Computed values

stannite copper cadmium germanium sulfide
functional: r²SCAN shifted to the HSE06 gap
computed energy difference ΔE (absorption onset minus band gap): 0.03 eV
direct absorption edge (α = 10 μm⁻¹): 2.61 eV
589 nm absorption coefficient due to k-conserving transitions: 5.1 per μm
maximum theoretical PV efficiency for a 0.5-micrometer-thick absorber (direct absorption only): 29.1 %

RbSr3Cu4Cl12 [R32]
functional: r²SCAN+U+rVV10
shortest Cu–Cl bond length: 2.19 angstrom
shortest Sr–Cl bond length: 2.85 angstrom
shortest Rb–Cl bond length: 3.29 angstrom

monoclinic Mg16CuAl12 [Cm, monoclinic]
functional: r2SCAN
mean atoms-in-molecules (AIM) charge on Mg: 1.40 e
mean atoms-in-molecules (AIM) charge on Cu: -1.98 e
mean atoms-in-molecules (AIM) charge on Al: -1.70 e

tetragonal WPdPt6 [P4/mmm, tetragonal]
functional: r2SCAN
reflectivity for light of wavelength 450 nm: 69 %
reflectivity for light of wavelength 550 nm: 69 %
reflectivity for light of wavelength 633 nm: 72 %
reflectivity for light of wavelength 650 nm: 73 %

tetragonal CrMn2Zn [P4/mmm, tetragonal]
functional: r2SCAN
chromium 3d density of states at the Fermi energy per eV per chromium atom: 0.73
manganese 3d density of states at the Fermi energy per eV per manganese atom: 0.37
zinc 3d density of states at the Fermi energy per eV per zinc atom: 0.011

trigonal La9Co2Sn3 [P-3m1, trigonal]
functional: r2SCAN
Fermi-level DOS including spin-orbit effects: 0.74 per eV per atom

tetragonal K2MgSnO4 [I-4, tetragonal]
functional: r²SCAN + spin-orbit coupling
spin splitting ΔE_VB: 5 meV
conduction-band spin splitting: 0.00 meV

orthorhombic Ca3MgTe4 [Cmmm, orthorhombic]
functional: r²SCAN+rVV10
rigidity modulus: 27.6 GPa
Young modulus: 68.5 GPa
Poisson's ratio: 0.24
density: 4.46 g/cc
incompressibility K: 43.8 GPa
universal anisotropy factor A_U: 0.29

tetragonal Zr2Pt9Au [P4/mmm, tetragonal]
functional: r2SCAN
volume: 16.1 Å³/atom

monoclinic Cs2TaNiSe4 [C2/c, monoclinic]
functional: r²SCAN+rVV10 shifted to the HSE06 gap
refractive index for 589 nm light polarised parallel to the c-axis: 2.10
refractive index n at 589 nm for polarisation normal to (100): 2.21
refractive index along the b axis at 589 nm: 2.40

monoclinic Ag2Zn2Cl7 [C2/m, monoclinic]
functional: r²SCAN+rVV10
formation energy per atom: -0.97 eV per atom

rhombohedral MgNiCm2O6 [R-3, rhombohedral]
functional: HSE06
computed energy gap: 2.75 eV